Simulation summary

Within r2SCAN meta-GGA, Al_Hf–Al_Hf in monoclinic hafnia (net spin 1 μB at charge -1 and 0 μB at charge -2, in a metastable form at charge -2) (remark: one charge is never the lowest (negative U); such values missed their lab check) is found to have a ħω_eff, charge state q = -1, along the -1/-2 configuration coordinate of 29 meV, a reorganisation energy λ for q = -2, starting at the q = -1 equilibrium geometry of 1.62 eV, a S (q = -2, from the q = -1 geometry) of 38, a ħω_eff, charge state q = -2, along the -1/-2 configuration coordinate of 39 meV and a spectral width of the emission at T = 0 K (e⁻ capture, initial q = -1) of 0.55 eV.
Fᵢ–Al_Ga in monoclinic IGZO (space group P2/m, #10) (with its cations ordered, net spin 2 μB at charge +1 and 1 μB at charge 0) was studied in HISS (remark: the same atoms are lower as another defect; such values missed their lab check), where its ħω_eff, charge state q = +1, along the +1/0 configuration coordinate equals 28 meV, its reorganisation energy λ for q = 0, starting at the q = +1 equilibrium geometry equals 1.45 eV, its S (q = 0, from the q = +1 geometry) equals 43, its ħω_eff, charge state q = 0, along the +1/0 configuration coordinate equals 31 meV and its spectral width of the emission at T = 0 K (e⁻ capture, initial q = +1) equals 0.54 eV.